| formula | system | theory | remark | result |
|---|---|---|---|---|
| amorphous Ga-Zn mixed oxide with a molar Ga-to-Zn ratio of 2:1 | Ga atom (bonded to 4 O at 1.82 to 1.91 Å) (the higher in coupling of 2 such), pristine structure from quench run 8 | LAK on r²SCAN geometries | such values missed their lab check; a learned potential made the glass | NQCC C_Q for Ga-71 18.7 MHz |
| amorphous multicomponent oxide with In, Ga and Zn cations in a mole ratio of 1:3:6 | Ga atom (bonded to 4 O; 3.42 Å from the defect) at an O vacancy holding one H (charge +1; as H on metal; the missing O was bonded to 1 Ga and 3 Zn; nearest metals Ga at 1.8 Å, Zn at 2.0 Å, Zn at 2.3 Å, Zn at 2.8 Å and Ga at 3.4 Å) | r2SCAN meta-GGA | such values missed their lab check; a learned potential made the glass; the sign means little, as η is near 1 | NQCC C_Q for Ga-71 -7.6 MHz; asymmetry η_Q of the quadrupole coupling tensor 0.99 |
| amorphous Ga-Zn mixed oxide with a molar Ga-to-Zn ratio of 5:1 | Ga atom (bonded to 4 O; to 5 O without the defect; 1.93 Å from the defect) at an O vacancy (charge +2; the missing O was bonded to 3 Ga; nearest metals Ga at 1.8 Å, Ga at 1.9 Å, Ga at 2.6 Å, Ga at 3.2 Å and Ga at 3.3 Å) | r2SCAN meta-GGA | such values missed their lab check; a learned potential made the glass; includes a lasting rearrangement of the glass | NQCC C_Q for Ga-71 17.4 MHz; asymmetry η_Q of the quadrupole coupling tensor 0.81 |
| amorphous Ga2O3 | Ga atom (bonded to 4 O; 3.71 Å from the defect) at an O vacancy with one H 3.0 Å away (charge -1; as H on metal; the missing O was bonded to 3 Ga; the metals nearest to the vacant site are Ga at 1.5 Å, Ga at 1.8 Å, Ga at 2.3 Å, Ga at 3.2 Å and Ga at 3.5 Å) | r2SCAN meta-GGA | such values missed their lab check; a learned potential made the glass; metals trap two of the electrons | NQCC C_Q for Ga-71 -11.4 MHz; asymmetry η_Q of the quadrupole coupling tensor 0.54 |
| amorphous multicomponent oxide with In, Ga and Zn cations in a mole ratio of 3:1:1 | Ga atom (bonded to 4 O at 1.81 to 1.90 Å) (the higher in coupling of 2 such), pristine structure from quench run 6 | r²SCAN with semicore states | such values missed their lab check; a learned potential made the glass | NQCC C_Q for Ga-71 18.5 MHz |
| amorphous In-Ga-Zn oxide (In:Ga:Zn = 1:4:1) | Ga atom (neighbours O at 1.82, 1.83, 1.85 and 1.88 Å; nearest metal Zn at 2.76 Å; 3.68 Å from the defect) at interstitial H (charge +1; as a hydroxyl; nearest metals Ga at 2.4 Å, Ga at 2.4 Å, Zn at 2.4 Å, Ga at 2.8 Å and Zn at 3.1 Å) | LAK on r²SCAN geometries | such values missed their lab check; a learned potential made the glass | NQCC C_Q for Ga-71 13.2 MHz; asymmetry η_Q of the quadrupole coupling tensor 0.81 |
| amorphous InGaZnO4 (cooled at 3 K/ps) | Ga atom (bonded to 4 O; 3.40 Å from the defect) at an O vacancy (charge +2; the missing O was bonded to 1 In and 1 Ga; nearest metals In at 2.3 Å, Zn at 2.9 Å, Ga at 3.1 Å, In at 3.2 Å and In at 3.3 Å) | LAK on r²SCAN geometries | such values missed their lab check; a learned potential made the glass; includes a lasting rearrangement of the glass | NQCC C_Q for Ga-71 17.2 MHz |
| amorphous In-Ga oxide (In:Ga = 1:2) | Ga atom (bonded to 5 O; 2.34 Å from the defect) at interstitial H (charge +1; as a hydroxyl; nearest metals Ga at 2.3 Å, Ga at 2.4 Å, In at 2.5 Å, Ga at 3.0 Å and In at 3.0 Å) | r2SCAN meta-GGA | such values missed their lab check; a learned potential made the glass | NQCC C_Q for Ga-71 15.4 MHz; asymmetry η_Q of the quadrupole coupling tensor 0.61 |
| amorphous In-Ga mixed oxide with a molar In-to-Ga ratio of 1:5 | Ga atom (bonded to 4 O; 3.60 Å from the defect) at an O vacancy holding one H (charge +1; as H on metal; the missing O was bonded to 1 In and 2 Ga; nearest metals Ga at 1.7 Å, In at 2.2 Å, Ga at 2.8 Å, Ga at 3.0 Å and Ga at 3.3 Å) | LAK on r²SCAN geometries | such values missed their lab check; a learned potential made the glass; includes a lasting rearrangement of the glass | NQCC C_Q for Ga-71 -21.8 MHz |
| amorphous In-Ga mixed oxide with a molar In-to-Ga ratio of 2:1 | Ga atom (neighbours O at 1.86, 1.91, 1.91 and 2.00 Å; H at 1.77 Å; nearest metal In at 3.01 Å; 1.77 Å from the defect) at an O vacancy holding two H (charge 0; as two H on metals; the missing O was bonded to 1 In and 2 Ga; nearest metals Ga at 2.0 Å, Ga at 2.1 Å, In at 2.4 Å, In at 2.9 Å and Ga at 3.6 Å) | LAK on r²SCAN geometries | such values missed their lab check; a learned potential made the glass; the sign means little, as η is near 1 | NQCC C_Q for Ga-71 7.1 MHz; asymmetry η_Q of the quadrupole coupling tensor 0.85 |
| amorphous multicomponent oxide with In, Ga and Zn cations in a mole ratio of 1:3:2 | Ga atom (bonded to 4 O; 3.96 Å from the defect) at interstitial H (charge +1; as a hydroxyl; nearest metals Zn at 2.2 Å, Zn at 2.4 Å, In at 2.6 Å, Zn at 2.6 Å and Ga at 2.9 Å) | LAK on r²SCAN geometries | such values missed their lab check; a learned potential made the glass | NQCC C_Q for Ga-71 -15.4 MHz |
| amorphous multicomponent oxide with In, Ga and Zn cations in a mole ratio of 2:1:3 | Ga atom (bonded to 4 O; 3.67 Å from the defect) at an O vacancy holding one H (charge +1; as H on metal; the missing O was bonded to 2 In and 2 Zn; nearest metals Zn at 2.0 Å, In at 2.3 Å, In at 2.3 Å, Zn at 3.0 Å and Zn at 3.1 Å) | LAK on r²SCAN geometries | such values missed their lab check; a learned potential made the glass | NQCC C_Q for Ga-71 -8.8 MHz |
| amorphous Ga-Zn oxide (Ga:Zn = 1:1) | Ga atom (with a share of the trapped electrons; neighbours O at 1.85, 1.96 and 2.06 Å; nearest metal Ga at 2.49 Å; 1.22 Å from the defect) at an O vacancy (charge 0; the missing O was bonded to 2 Ga and 2 Zn; nearest metals Ga at 1.2 Å, Ga at 1.6 Å, Zn at 2.4 Å, Zn at 2.4 Å and Zn at 3.4 Å) | HSE06 on r²SCAN geometries | such values missed their lab check; a learned potential made the glass; the sign means little, as η is near 1 | NQCC C_Q for Ga-71 24.7 MHz; asymmetry η_Q of the quadrupole coupling tensor 0.98 |
| amorphous In-Ga mixed oxide with a molar In-to-Ga ratio of 1:1 | Ga atom (bonded to 4 O; 3.78 Å from the defect) at interstitial H (charge -1; as H on metal; nearest metals In at 1.7 Å, Ga at 2.7 Å, In at 2.8 Å, Ga at 2.8 Å and Ga at 3.4 Å) | HSE06 on r²SCAN geometries | such values missed their lab check; a learned potential made the glass; usually not the lowest form at this charge | NQCC C_Q for Ga-71 18.2 MHz |
| amorphous Ga-Zn mixed oxide with a molar Ga-to-Zn ratio of 1:5 | Ga atom (bonded to 4 O at 1.83 to 1.89 Å), pristine structure from quench run 4 | LAK on r²SCAN geometries | such values missed their lab check; a learned potential made the glass | NQCC C_Q for Ga-71 15.1 MHz |
| amorphous In-Ga mixed oxide with a molar In-to-Ga ratio of 3:1 | Ga atom (with a share of the trapped electrons; neighbours O at 1.86, 1.91 and 2.00 Å; nearest metal In at 2.85 Å; 3.43 Å from the defect) at an O vacancy holding one H (charge -1; as H on metal; the missing O was bonded to 2 In and 2 Ga; nearest metals Ga at 1.8 Å, In at 2.3 Å, In at 2.6 Å, Ga at 3.4 Å and Ga at 3.5 Å) | LAK on r²SCAN geometries | such values missed their lab check; a learned potential made the glass; the structure isn't a minimum in HSE06; it may ionize in a larger cell; metals trap two of the electrons, and in HSE06 such forms are almost never as stable as charge +1; includes a lasting rearrangement of the glass; the sign means little, as η is near 1 | NQCC C_Q for Ga-71 16.3 MHz; asymmetry η_Q of the quadrupole coupling tensor 0.98 |
| amorphous multicomponent oxide with In, Ga and Zn cations in a mole ratio of 3:2:1 | Ga atom (bonded to 4 O; 3.22 Å from the defect) at an O vacancy (charge 0; the missing O was bonded to 1 In, 2 Ga and 1 Zn; nearest metals In at 1.6 Å, Ga at 1.6 Å, Ga at 2.7 Å, Zn at 3.1 Å and Ga at 3.2 Å) | LAK on r²SCAN geometries | such values missed their lab check; a learned potential made the glass; the structure isn't a minimum in HSE06 | NQCC C_Q for Ga-71 8.0 MHz |
| amorphous Ga-Zn oxide (Ga:Zn = 1:2) | Ga atom (neighbours O at 1.82, 1.89 and 1.90 Å; H at 1.56 Å; nearest metal Zn at 2.83 Å; 1.56 Å from the defect) at interstitial H (charge -1; as H on metal; nearest metals Ga at 1.6 Å, Ga at 2.4 Å, Zn at 3.0 Å, Zn at 3.2 Å and Zn at 3.3 Å) | r2SCAN meta-GGA | such values missed their lab check; a learned potential made the glass; usually not the lowest form at this charge; includes a lasting rearrangement of the glass | NQCC C_Q for Ga-71 24.9 MHz; asymmetry η_Q of the quadrupole coupling tensor 0.72 |
| amorphous In-Ga-Zn oxide (In:Ga:Zn = 1:1:4) | Ga atom (bonded to 4 O; 3.62 Å from the defect) at an O vacancy (charge 0; the missing O was bonded to 1 In and 3 Zn; nearest metals Zn at 1.5 Å, Zn at 1.6 Å, Zn at 1.6 Å, In at 2.4 Å and Zn at 3.6 Å) | HSE06 on r²SCAN geometries | such values missed their lab check; a learned potential made the glass; the sign means little, as η is near 1 | NQCC C_Q for Ga-71 10.7 MHz |
| amorphous multicomponent oxide with In, Ga and Zn cations in a mole ratio of 2:3:1 | Ga atom (bonded to 4 O; 3.42 Å from the defect) at an O vacancy with one H 3.4 Å away (charge -1; as H on metal; the missing O was bonded to 2 In, 1 Ga and 1 Zn; the metals nearest to the vacant site are In at 1.5 Å, In at 1.8 Å, In at 2.6 Å, In at 2.8 Å and Ga at 3.4 Å) | HSE06 on r²SCAN geometries | such values missed their lab check; a learned potential made the glass; metals trap two of the electrons, and in HSE06 such forms are almost never as stable as charge +1; the sign means little, as η is near 1 | NQCC C_Q for Ga-71 -15.2 MHz |
| amorphous In-Ga-Zn oxide (In:Ga:Zn = 4:1:1) | Ga atom (bonded to 5 O; 3.59 Å from the defect) at an O vacancy with one H 3.6 Å away (charge -1; as H on metal; the missing O was bonded to 2 In, 1 Ga and 1 Zn; the metals nearest to the vacant site are Zn at 1.8 Å, In at 1.8 Å, Zn at 2.5 Å, In at 2.7 Å and In at 3.5 Å) | LAK on r²SCAN geometries | such values missed their lab check; a learned potential made the glass; it may ionize in a larger cell; metals trap two of the electrons, and in HSE06 such forms are almost never as stable as charge +1 | NQCC C_Q for Ga-71 15.7 MHz |